DFT results

Formula, Symmetry, System, Method, Remark, Result
beta-Si3N4, P63/m, "interstitial H, net spin 0 μB at charge +1 and 1 μB at charge 0, in a metastable form at charge +1", HISS, one charge is never the lowest (negative U); this method missed its lab check, E(+/0) - E_VBM 4.11 eV; donor ionization energy (+/0) 2.52 eV
Sn on Ga's site in free-standing monolayer GaSe, -, -, r2SCAN+rVV10 + SOC, such values missed their lab check, E(+/0) - E_VBM 1.52 eV; donor ionization energy (+/0) 1.04 eV; ε(+1/0) − E_vac -4.53 eV; acceptor ionization energy (0/-) 2.05 eV; E_CBM - E(0/-) 0.52 eV; ε(0/-1) − E_vac -4.01 eV
monoclinic hafnium oxide, P2_1/c, "point defect Cd_Hf, net magnetization 1 μB (q = +1), 0 μB (q = 0)", DFT-r2SCAN, the same atoms are lower as another defect; this method missed its lab check, E(+/0) - E_VBM 0.06 eV; donor ionization energy (+/0) 4.52 eV
h-BN, P63/mmc, Cl on N's site, G0W0@r2SCAN + r2SCAN+rVV10 relaxation energies, the host's gap may be too narrow; not converged with the cell's size; not checked against measurements, E(0/2-) - E_VBM 5.36 eV
"Ge-vacancy defect in suspended monolayer GeS with the puckered, black-phosphorus-like structure", -, -, rev-vdW-DF2, such values missed their lab check, E(0/2-) - E_VBM 1.14 eV; E_CBM - E(0/2-) 0.52 eV; ε(0/-2) − E_vac -4.02 eV
3C-silicon carbide, F-43m, point defect Ta_i, r2SCAN with HSE06 band edges, "a lower state may be missing; spin-orbit coupling matters here, and is left out; less sure for a partly filled d or f shell; an unsure finite-size correction; a charge may not be stable", E(5+/4+) - E_VBM 0.44 eV; E_CBM - E(5+/4+) 1.79 eV; E(4+/3+) - E_VBM 0.55 eV; E_CBM - E(4+/3+) 1.67 eV
SH substituting for Se in freestanding monolayer 2H-MoSe2, -, -, rev-vdW-DF2, such values missed their lab check, E(+/0) - E_VBM 0.99 eV; donor ionization energy (+/0) 0.50 eV; ε(+1/0) − E_vac -4.54 eV; acceptor ionization energy (0/-) 1.74 eV; E_CBM - E(0/-) -0.25 eV; ε(0/-1) − E_vac -3.79 eV
alpha-alumina, R-3c, "(H_i–V_O) defect complex, energetically preferred configuration in each charge state", DD-r2SCAN, not checked against measurements, "E(-/3-) - E_VBM 9.17 eV; dε(-1/-3)/dP, referenced to the VBM 35 meV/GPa; pressure coefficient of the (-1/-3) transition level relative to the conduction band, as depth below the CBM 15 meV/GPa"